{"formula": "Ba₂SrLu₄O₉", "sg": "R3, #146", "xc": "PBEsol+D3(BJ)", "energy of mixing from Ba3Lu4O9 and Sr3Lu4O9 in the R3 structure [meV/atom]": -11.32}